First-principles data

O4 Sb1 Sc1 (I41md, tetragonal) by mBEEF => calculated widest gap near the Fermi level 1.819 eV, calculated gap between filled and empty levels 1.819 eV
H6 Os1 Sr2 (Fm-3m, cubic), La(Sr) defect, sublattice concentration 1/8 by HSE06 => calculated widest gap near the Fermi level 3.434 eV, calculated gap between filled and empty levels 0.000 eV